Simulation summary

## TbPtAs (P63mc)
r2SCAN results
density: 11.71 g cm⁻³
energy relative to the most stable decomposition products: 14 meV/atom
total DOS at the Fermi energy: 0.21 per eV per atom

## niobium beryllium boride NbBeB (I41md)
r2SCAN results
density: 6.21 g cm⁻³
energy relative to the most stable decomposition products: -75 meV/atom
E_coh per atom: 6.19 eV/atom
total DOS at the Fermi energy: 0.06 per eV per atom

## VOI2 (Imm2)
r2SCAN+U+rVV10 results
density: 5.22 g cm⁻³

## BiCdO2I (P4/nmm)
r2SCAN+rVV10 results
density: 7.55 g cm⁻³
energy relative to the most stable decomposition products: 206 meV/atom
E_coh per atom: 3.19 eV/atom
total DOS at the Fermi energy: 0.17 per eV per atom

## lithium scandium platinum silicide Li3Sc5Pt4Si4 (P-43m)
r2SCAN results
density: 7.72 g cm⁻³
energy relative to the most stable decomposition products: 138 meV/atom
E_coh per atom: 5.01 eV/atom
total DOS at the Fermi energy: 0.24 per eV per atom

## BaLaBr5 (P21/m)
r2SCAN+rVV10 results
density: 4.49 g cm⁻³
energy relative to the most stable decomposition products: 95 meV/atom
E_coh per atom: 4.30 eV/atom

## CaIr2B2 (I4/mmm)
PBE results
density: 9.84 g cm⁻³
E_coh per atom: 6.37 eV/atom
total DOS at the Fermi energy: 0.10 per eV per atom

## barium palladium hydride BaPd5H6 (P3m1)
r2SCAN results
density: 7.97 g cm⁻³
E_coh per atom: 3.32 eV/atom
total DOS at the Fermi energy: 0.25 per eV per atom

## yttrium iron silicide Y2FeSi2 (C2/m)
r2SCAN results
density: 4.94 g cm⁻³
energy relative to the most stable decomposition products: 25 meV/atom
E_coh per atom: 5.14 eV/atom
total DOS at the Fermi energy: 0.37 per eV per atom

## WBI2Cl4 (Pmma)
r2SCAN+U+rVV10 results
density: 3.99 g cm⁻³
energy relative to the most stable decomposition products: 34 meV/atom

## Ca3Zn4Si2 (Cm), no spin
r2SCAN results
density: 4.05 g cm⁻³
E_coh per atom: 2.79 eV/atom
total DOS at the Fermi energy: 0.32 per eV per atom

## manganese iron bromide MnFeBr4 (R-3m)
r2SCAN+U+rVV10 results
density: 4.54 g cm⁻³
energy relative to the most stable decomposition products: 2 meV/atom

## K2MnBH6 (P-3m1)
r2SCAN results
density: 2.31 g cm⁻³
energy relative to the most stable decomposition products: 223 meV/atom
E_coh per atom: 2.64 eV/atom

## trippkeite (copper(II) metaarsenite)
r2SCAN results
density: 4.41 g cm⁻³
energy relative to the most stable decomposition products: -6 meV/atom
E_coh per atom: 4.13 eV/atom
experiment: density 4.49 g/cm³ (trippkeite, single crystal)

## B1 cesium bromide
r2SCAN results
density: 3.61 g cm⁻³
energy relative to the most stable decomposition products: 6 meV/atom
E_coh per atom: 3.03 eV/atom
experiment: CsBr (Pm-3m): density 4.44 g/cm³ (Tl-activated scintillator), cohesive energy 591 kJ/mol (heats of formation)

## potassium nickel oxide KNi2O4 (R-3m)
r2SCAN+rVV10 results
density: 4.25 g cm⁻³
energy relative to the most stable decomposition products: 5 meV/atom
E_coh per atom: 4.45 eV/atom
total DOS at the Fermi energy: 0.18 per eV per atom

## Mg2Ti2NbN5 (P63mc)
r2SCAN results
density: 5.15 g cm⁻³
energy relative to the most stable decomposition products: 5 meV/atom
E_coh per atom: 5.87 eV/atom
total DOS at the Fermi energy: 0.05 per eV per atom

## CeSi3 (Pm-3m)
r2SCAN results
density: 5.18 g cm⁻³
energy relative to the most stable decomposition products: 254 meV/atom
E_coh per atom: 4.75 eV/atom
total DOS at the Fermi energy: 0.83 per eV per atom

## cesium lanthanum copper telluride CsLaCuTe3 (C2/m)
r2SCAN+rVV10 results
density: 5.68 g cm⁻³
energy relative to the most stable decomposition products: 59 meV/atom
E_coh per atom: 3.93 eV/atom

## LiMnO4 (lithium permanganate) (Cmcm)
r2SCAN+U results
density: 2.93 g cm⁻³

## intermetallic Zr2NiGa3 (Cm)
r2SCAN results
density: 7.52 g cm⁻³
energy relative to the most stable decomposition products: 16 meV/atom
E_coh per atom: 4.74 eV/atom
total DOS at the Fermi energy: 0.46 per eV per atom

## magnesium vanadium oxide Mg3VO4 (R-3m)
r2SCAN results
density: 4.14 g cm⁻³
energy relative to the most stable decomposition products: 6 meV/atom
E_coh per atom: 5.43 eV/atom

## barium tantalum selenide BaTaSe3 (P63/mmc)
r2SCAN+rVV10 results
density: 7.06 g cm⁻³
energy relative to the most stable decomposition products: -8 meV/atom
E_coh per atom: 5.27 eV/atom
total DOS at the Fermi energy: 0.25 per eV per atom

## lithium strontium nickel fluoride LiSrNiF6 (Cc)
r2SCAN+U results
density: 3.79 g cm⁻³
energy relative to the most stable decomposition products: 15 meV/atom